DFT results

Task: estimate the r2SCAN+U shifted to the HSE06 gap result for In₂CeNaBr₆ in R3, rhombohedral.
Answer: onset of direct absorption at 1 per μm 4.75 eV, theoretical onset above band gap 0.60 eV, onset of direct absorption at 10 per μm 5.94 eV, direct absorption at 589 nm 0.00 per μm and efficiency of an ideal solar cell 0.5 μm thick by direct absorption 0.0 %

Q: What does r2SCAN+rVV10 shifted to the HSE06 gap give for C₂₀H₂₀N₄O₁₈Tb₂ in P1̄, triclinic (remark: 4f levels left out)?
A: The onset of direct absorption at 1 per μm is 4.12 eV, the theoretical onset above band gap is 0.02 eV, the onset of direct absorption at 10 per μm is 4.74 eV, the direct absorption at 589 nm is 0.00 per μm and the efficiency of an ideal solar cell 0.5 μm thick by direct absorption is 0.0 %.

Task: estimate the r2SCAN+rVV10 shifted to the HSE06 gap result for Rb2Li2TiS4 in P42/mcm.
Answer: onset of direct absorption at 1 per μm 3.70 eV, theoretical onset above band gap 0.38 eV, onset of direct absorption at 10 per μm 3.89 eV, direct absorption at 589 nm 0.00 per μm and efficiency of an ideal solar cell 0.5 μm thick by direct absorption 0.6 %

Task: estimate the r2SCAN shifted to the HSE06 gap result for LaAlP₂O₈ in P3̄, trigonal.
Answer: onset of direct absorption at 1 per μm 7.50 eV, theoretical onset above band gap 0.07 eV, onset of direct absorption at 10 per μm 7.61 eV, direct absorption at 589 nm 0.00 per μm and efficiency of an ideal solar cell 0.5 μm thick by direct absorption 0.0 %

Q: What does r2SCAN shifted to the HSE06 gap give for MoGd₆O₁₂ in R3̄, rhombohedral?
A: The onset of direct absorption at 1 per μm is 3.56 eV, the theoretical onset above band gap is 0.07 eV, the onset of direct absorption at 10 per μm is 4.11 eV, the direct absorption at 589 nm is 0.00 per μm and the efficiency of an ideal solar cell 0.5 μm thick by direct absorption is 1.0 %.

Task: estimate the r2SCAN+rVV10 shifted to the HSE06 gap result for C₁₂H₈CdI₂N₂ in C2/c, monoclinic.
Answer: onset of direct absorption at 1 per μm 3.21 eV, theoretical onset above band gap 0.17 eV, onset of direct absorption at 10 per μm 3.83 eV, direct absorption at 589 nm 0.00 per μm and efficiency of an ideal solar cell 0.5 μm thick by direct absorption 2.9 %

Task: estimate the r2SCAN shifted to the HSE06 gap result for Hf₃Gd₄O₁₂ in P1̄, triclinic.
Answer: onset of direct absorption at 1 per μm 5.92 eV, theoretical onset above band gap 0.11 eV, onset of direct absorption at 10 per μm 6.36 eV, direct absorption at 589 nm 0.00 per μm and efficiency of an ideal solar cell 0.5 μm thick by direct absorption 0.0 %

Task: estimate the r2SCAN shifted to the HSE06 gap result for CuMg2GaS4 in I-42m.
Answer: onset of direct absorption at 1 per μm 3.06 eV, theoretical onset above band gap 0.10 eV, onset of direct absorption at 10 per μm 3.66 eV, direct absorption at 589 nm 0.00 per μm and efficiency of an ideal solar cell 0.5 μm thick by direct absorption 4.0 %

Task: estimate the r2SCAN shifted to the HSE06 gap result for ScHgCsF₆ in P312, trigonal.
Answer: onset of direct absorption at 1 per μm 5.76 eV, theoretical onset above band gap 0.33 eV, onset of direct absorption at 10 per μm 6.82 eV, direct absorption at 589 nm 0.00 per μm and efficiency of an ideal solar cell 0.5 μm thick by direct absorption 0.0 %

Q: What does r2SCAN shifted to the HSE06 gap give for HgCa₂Tl₃F₉ in P3̄m1, trigonal?
A: The onset of direct absorption at 1 per μm is 5.31 eV, the theoretical onset above band gap is 0.15 eV, the onset of direct absorption at 10 per μm is 5.43 eV, the direct absorption at 589 nm is 0.00 per μm and the efficiency of an ideal solar cell 0.5 μm thick by direct absorption is 0.0 %.

Q: What does r2SCAN shifted to the HSE06 gap give for TlAc(PO4)2 in R-3?
A: The onset of direct absorption at 1 per μm is 4.85 eV, the theoretical onset above band gap is 0.31 eV, the onset of direct absorption at 10 per μm is 5.09 eV, the direct absorption at 589 nm is 0.00 per μm and the efficiency of an ideal solar cell 0.5 μm thick by direct absorption is 0.0 %.

Q: What does r2SCAN+rVV10 shifted to the HSE06 gap give for SrRb₂GeCl₆ in P2₁/c, monoclinic?
A: The onset of direct absorption at 1 per μm is 4.87 eV, the theoretical onset above band gap is 0.08 eV, the onset of direct absorption at 10 per μm is 4.99 eV, the direct absorption at 589 nm is 0.00 per μm and the efficiency of an ideal solar cell 0.5 μm thick by direct absorption is 0.0 %.

Q: What does r2SCAN shifted to the HSE06 gap give for CuBaIO₆ in P312, trigonal?
A: The onset of direct absorption at 1 per μm is 2.87 eV, the theoretical onset above band gap is 0.04 eV, the onset of direct absorption at 10 per μm is 3.02 eV, the direct absorption at 589 nm is 0.00 per μm and the efficiency of an ideal solar cell 0.5 μm thick by direct absorption is 5.4 %.

Q: What does r2SCAN shifted to the HSE06 gap give for RbCsCN₂ in Cm, monoclinic?
A: The onset of direct absorption at 1 per μm is 4.43 eV, the theoretical onset above band gap is 0.48 eV, the onset of direct absorption at 10 per μm is 4.97 eV, the direct absorption at 589 nm is 0.00 per μm and the efficiency of an ideal solar cell 0.5 μm thick by direct absorption is 0.0 %.

Q: What does r2SCAN shifted to the HSE06 gap give for KGeON in Pca21?
A: The onset of direct absorption at 1 per μm is 4.75 eV, the theoretical onset above band gap is 0.27 eV, the onset of direct absorption at 10 per μm is 5.47 eV, the direct absorption at 589 nm is 0.00 per μm and the efficiency of an ideal solar cell 0.5 μm thick by direct absorption is 0.0 %.

Task: estimate the r2SCAN shifted to the HSE06 gap result for CsCaP3O9 in Pnma.
Answer: onset of direct absorption at 1 per μm 8.14 eV, theoretical onset above band gap 0.99 eV, onset of direct absorption at 10 per μm 9.15 eV, direct absorption at 589 nm 0.00 per μm and efficiency of an ideal solar cell 0.5 μm thick by direct absorption 0.0 %